Computed values

Pd2Al in I4/mmm | DFT-PBEsol | near-Fermi-level density of states (DOS, window half-width ≈ 0.2 eV): 0.368 states/eV per atom | mean carrier speed at the Fermi energy: 7.049 10⁵ m/s
CoNi3Cu2(11-20) in P3m1, 3.7 Å film | DFT-PBEsol | near-Fermi-level density of states (DOS, window half-width ≈ 0.2 eV): 1.300 states/eV per atom | near-E_F spin polarization: -69.76 % | maximum site-projected spin moment: 1.953 μB
BaSr3Pd in I4mm | DFT (r2SCAN) | near-Fermi-level density of states (DOS, window half-width ≈ 0.2 eV): 0.664 states/eV per atom
Hf2CuGe(010) in P21/m, 7.5 Å film | DFT-PBEsol | near-Fermi-level density of states (DOS, window half-width ≈ 0.2 eV): 0.749 states/eV per atom
Ba2Pt(11-20) in R-3m, 6.8 Å film | r2SCAN+SOC | near-Fermi-level density of states (DOS, window half-width ≈ 0.2 eV): 0.639 states/eV per atom
MgZrPdCu(110) in F-43m, 9.1 Å film | r2SCAN+SOC | near-Fermi-level density of states (DOS, window half-width ≈ 0.2 eV): 0.736 states/eV per atom
Y3ScIn4(110) in P4/mmm, 12.9 Å film | AM05 | near-Fermi-level density of states (DOS, window half-width ≈ 0.2 eV): 0.810 states/eV per atom
Ti3ZnN(10-10) in P63/mmc, 4.9 Å film | DFT (r2SCAN) | near-Fermi-level density of states (DOS, window half-width ≈ 0.2 eV): 1.233 states/eV per atom
MgPt2Ni in I4/mmm | DFT-PBEsol | near-Fermi-level density of states (DOS, window half-width ≈ 0.2 eV): 1.027 states/eV per atom | mean carrier speed at the Fermi energy: 2.544 10⁵ m/s | near-E_F spin polarization: -58.82 % | VRH shear modulus G: 76.51 GPa | E_Hill: 201.9 GPa | elastic stiffness constant C11: 261.4 GPa
Fe2Pt2Ni5 in C2/m | DFT (r2SCAN) | near-Fermi-level density of states (DOS, window half-width ≈ 0.2 eV): 0.795 states/eV per atom | near-E_F spin polarization: -62.07 % | maximum site-projected spin moment: 3.164 μB
Ta5W4Pt in P4/mmm | DFT (LDA) | near-Fermi-level density of states (DOS, window half-width ≈ 0.2 eV): 0.698 states/eV per atom
NbW3Mo8(010) in Cmmm, 4.7 Å film | r2SCAN+SOC | near-Fermi-level density of states (DOS, window half-width ≈ 0.2 eV): 1.490 states/eV per atom
Mo4Cr in I4/m | DFT (r2SCAN) | near-Fermi-level density of states (DOS, window half-width ≈ 0.2 eV): 0.620 states/eV per atom
CuBiO3(100) in Pnma, 9.9 Å film | DFT-PBEsol | near-Fermi-level density of states (DOS, window half-width ≈ 0.2 eV): 0.484 states/eV per atom
Y2Sb, (001) film, about 8 Å thick | DFT-PBEsol | near-Fermi-level density of states (DOS, window half-width ≈ 0.2 eV): 0.860 states/eV per atom
Y2HfN3(10-10) in P-3m1, 8.6 Å film | DFT-PBEsol | near-Fermi-level density of states (DOS, window half-width ≈ 0.2 eV): 0.330 states/eV per atom
HfNbCN(11-20) in P3m1, 7.8 Å film | DFT-PBEsol | near-Fermi-level density of states (DOS, window half-width ≈ 0.2 eV): 0.573 states/eV per atom
SrCa2Ga2(100) in I4/mmm, 9.7 Å film | hybrid DFT (HSE06) | near-Fermi-level density of states (DOS, window half-width ≈ 0.2 eV): 0.606 states/eV per atom
YSc8(110) in I4/mmm, 6.9 Å film | WC | near-Fermi-level density of states (DOS, window half-width ≈ 0.2 eV): 2.600 states/eV per atom
TaMn2S6 in C2/m | DFT (r2SCAN) | near-Fermi-level density of states (DOS, window half-width ≈ 0.2 eV): 0.497 states/eV per atom | near-E_F spin polarization: 12.03 % | maximum site-projected spin moment: 3.046 μB
Ni2PTe2 in P63/mmc, nanosheet, 1 layer | rVV10 | near-Fermi-level density of states (DOS, window half-width ≈ 0.2 eV): 0.604 states/eV per atom
eta-Mn3N2(101), 10.9 Å film | hybrid DFT (HSE06) (remark: not the ground state) | near-Fermi-level density of states (DOS, window half-width ≈ 0.2 eV): 0.157 states/eV per atom | near-E_F spin polarization: -61.45 % | maximum site-projected spin moment: 3.999 μB
NpIrSn(10-10) in P-62m, 6.3 Å film | DFT-PBEsol | near-Fermi-level density of states (DOS, window half-width ≈ 0.2 eV): 2.614 states/eV per atom | near-E_F spin polarization: 72.33 % | maximum site-projected spin moment: 3.517 μB
Ir4Ni5 in I4/mmm | DFT-PBEsol | near-Fermi-level density of states (DOS, window half-width ≈ 0.2 eV): 1.542 states/eV per atom | VRH shear modulus G: 136.0 GPa | E_Hill: 353.8 GPa | elastic stiffness constant C11: 508.4 GPa | elastic stiffness constant C12: 164.8 GPa | elastic stiffness constant C13: 228.7 GPa
RhGaO4(100) in I41md, 9.5 Å film | HISS | near-Fermi-level density of states (DOS, window half-width ≈ 0.2 eV): 0.372 states/eV per atom
YNbSn in P4/nmm, (100) surface, 4.2 Å film | DFT (r2SCAN) (remark: doubtful) | near-Fermi-level density of states (DOS, window half-width ≈ 0.2 eV): 1.261 states/eV per atom
β-TiCu4(001), 12.8 Å film | BEEF-vdW | near-Fermi-level density of states (DOS, window half-width ≈ 0.2 eV): 0.593 states/eV per atom
CaRhNiSi2 in I-4m2 | MS-B86bl | near-Fermi-level density of states (DOS, window half-width ≈ 0.2 eV): 0.548 states/eV per atom
RuZn3(100) in I4/mmm, 9.3 Å film | BEEF-vdW | near-Fermi-level density of states (DOS, window half-width ≈ 0.2 eV): 0.688 states/eV per atom
RhNiP(10-10) in P-62m, 5.1 Å film | DFT (r2SCAN) | near-Fermi-level density of states (DOS, window half-width ≈ 0.2 eV): 0.663 states/eV per atom
Au5Cu in Amm2 | BEEF-vdW | near-Fermi-level density of states (DOS, window half-width ≈ 0.2 eV): 0.300 states/eV per atom
Ru4Ir4Co, (100) film, about 8 Å thick (on the ordered crystal's own axes), with Pt for the outermost Ir | DFT (r2SCAN) | near-Fermi-level density of states (DOS, window half-width ≈ 0.2 eV): 0.948 states/eV per atom | near-E_F spin polarization: -7.77 % | maximum site-projected spin moment: 1.944 μB